Calculated properties

Si(100)-(2×1), with one H on each dimer atom, carrying the product of Si-H* + Ru(C6H6)(chd) → Si-Ru(C6H6)(chd·H)*, reaction Ru(C6H6)(chd·H)* + H2 → RuH(C6H6)* + chd·H2, 1.18 nm² cell, gas at 10 Pa by transition-state theory on r²SCAN+rVV10 (remark: not checked against measurements; a higher saddle may lie on the way; a lower path may exist; the saddle covers only part of the step) -> log10 of the net rate per site in s⁻¹, ignoring competing reactions (150 °C) -7.2, log10 of the net rate per site in s⁻¹, ignoring competing reactions (250 °C) -5.1, log10 of the net rate per site in s⁻¹, ignoring competing reactions (350 °C) -3.6, log10 of the net rate per site in s⁻¹, ignoring competing reactions (450 °C) -2.5
hydroxylated monoclinic HfO2(-111), with 2.3 terminal OH and 2.3 bridging OH per nm², reaction C3H9OSi* + H* → C3H10OSi at a full inhibitor layer of (dimethylamino)trimethylsilane (bound by SiMe3(NMe2) + H* → SiC3H9* + C2H7N; 3.1 per nm²), 1.31 nm² cell by transition-state theory on HSE06-D3(BJ)//r²SCAN+rVV10 (remark: r2SCAN+rVV10 missed its lab check on layers' densities and losses; a lower path may exist; the loss may only thin the layer) -> log10 of the net rate per site in s⁻¹, ignoring competing reactions (150 °C) -4.6, log10 of the net rate per site in s⁻¹, ignoring competing reactions (250 °C) -0.1, log10 of the net rate per site in s⁻¹, ignoring competing reactions (350 °C) 3.0, log10 of the net rate per site in s⁻¹, ignoring competing reactions (450 °C) 5.1
bare W(110), reaction C11H26NSi* → C8H17* + C3H9NSi* at a full inhibitor layer of (dimethylamino)dimethyl(octyl)silane (bound by SiMe2(nOct)(NMe2) → SiC11H26N* + CH3*; 1.3 per nm²), 1.48 nm² cell by transition-state theory on r²SCAN+rVV10 (remark: this method missed its lab check on layers' densities and losses; an unconfirmed saddle; faster ways of decomposing weren't searched; the product can fall back, so it assumes a further step that takes 1 s; the products may lie far above their lowest places; the saddle may be that of another motion; with estimated vibrations) -> log10 of the net rate per site in s⁻¹, ignoring competing reactions (150 °C) 1.7, log10 of the net rate per site in s⁻¹, ignoring competing reactions (250 °C) 1.3, log10 of the net rate per site in s⁻¹, ignoring competing reactions (350 °C) 1.1, log10 of the net rate per site in s⁻¹, ignoring competing reactions (450 °C) 1.0
Ru(0001) with a (2×2) overlayer of 0.25 ML O in hcp hollow sites, reaction Ru(EtCp)2 → C14H17Ru* + H* (by C-H scission, with the H going to the surface's O; Ru(EtCp)2 = bis(ethylcyclopentadienyl)ruthenium) at a full inhibitor layer of aniline (bound by aniline → C6H6N* + ½ H2; 4.0 per nm²), 1.76 nm² surface unit cell, gas-phase pressure of 10 Pa by transition-state theory on optB88-vdW//r²SCAN+rVV10 (remark: not checked against measurements; the inhibitors move aside, over an unknown barrier; the product can fall back, so it assumes a further step that takes 1 s; with estimated vibrations) -> log10 of the net rate per site in s⁻¹, ignoring competing reactions (150 °C) -27.4, log10 of the net rate per site in s⁻¹, ignoring competing reactions (250 °C) -24.9, log10 of the net rate per site in s⁻¹, ignoring competing reactions (350 °C) -23.1
bare Cu(111) slab, reaction Ru(PhEt)(Et-chd) → Ru(PhEt)* + Et-chd* (Ru(PhEt)(Et-chd) = (1-ethyl-1,4-cyclohexadiene)(ethylbenzene)ruthenium), 1.48 nm² surface unit cell, gas-phase pressure of 10 Pa by transition-state theory on optB88-vdW//r²SCAN+rVV10 (remark: r2SCAN+rVV10 missed its lab check on sticking probabilities; a by-product's leaving isn't counted; a higher saddle may lie on the way; its electronic state is in doubt; the path was followed in a higher electronic state; the product can fall back, so it assumes a further step that takes 1 s; the saddle covers only part of the step; the saddle may be that of another motion) -> log10 of the net rate per site in s⁻¹, ignoring competing reactions (150 °C) 2.8, log10 of the net rate per site in s⁻¹, ignoring competing reactions (250 °C) 2.4, log10 of the net rate per site in s⁻¹, ignoring competing reactions (350 °C) 1.2, log10 of the net rate per site in s⁻¹, ignoring competing reactions (450 °C) -0.6
a-SiO2 slab with 4.1 surface OH per nm², reaction O-H* + Ru(acac)3 → O-Ru(acac)2* + Hacac (Ru(acac)3 = tris(acetylacetonato)ruthenium) at a full inhibitor layer of acetic acid (bound by AcOH + OH* → C2H3O2* + H2O; 3.4 per nm²), less one molecule per cell,, 1.45 nm² surface unit cell, gas-phase pressure of 10 Pa by transition-state theory on HSE06-D3(BJ)//r²SCAN+rVV10 (remark: not checked against measurements; crowded by its periodic images; from a constrained structure, not a true saddle; one patch of a glass that a learned potential made; the slab has a lower form; the top may be a constrained point on the way into the layer; with estimated vibrations) -> log10 of the net rate per site in s⁻¹, ignoring competing reactions (150 °C) -11.9, log10 of the net rate per site in s⁻¹, ignoring competing reactions (250 °C) -10.6, log10 of the net rate per site in s⁻¹, ignoring competing reactions (350 °C) -9.7
pristine TiN(100), reaction Ru(EtCp)(NC4H4) → C11H12NRu* + H* (by C-H scission, on the surface's metal atoms; Ru(EtCp)(NC4H4) = (ethylcyclopentadienyl)(pyrrolyl)ruthenium), 1.16 nm² surface unit cell, gas-phase pressure of 10 Pa by transition-state theory on rev-vdW-DF2//r²SCAN+rVV10 (remark: this method missed its lab check on sticking probabilities; a lower, reacted state exists; a structure isn't fully relaxed; assumes that the H is carried off) -> log10 of the net rate per site in s⁻¹, ignoring competing reactions (150 °C) -9.2, log10 of the net rate per site in s⁻¹, ignoring competing reactions (250 °C) -4.9, log10 of the net rate per site in s⁻¹, ignoring competing reactions (350 °C) -1.9, log10 of the net rate per site in s⁻¹, ignoring competing reactions (450 °C) 0.2
hydroxyl-covered hexagonal La2O3(0001) (OH coverage 10.0 nm⁻²), reaction O-H* + HfCp(NMe2)3 → O-Hf(C5H5)(NMe2)2* + HNMe2 (HfCp(NMe2)3 = (cyclopentadienyl)tris(dimethylamido)hafnium), 1.20 nm² surface unit cell, gas-phase pressure of 10 Pa by transition-state theory on ωB97M-V//r²SCAN+rVV10 (remark: r2SCAN+rVV10 missed its lab check on sticking probabilities; includes a rearrangement of the surface; the slab has a lower form; the surface has many forms, and lower ones may exist) -> log10 of the net rate per site in s⁻¹, ignoring competing reactions (150 °C) 4.1, log10 of the net rate per site in s⁻¹, ignoring competing reactions (250 °C) 4.0, log10 of the net rate per site in s⁻¹, ignoring competing reactions (350 °C) 3.0, log10 of the net rate per site in s⁻¹, ignoring competing reactions (450 °C) 1.8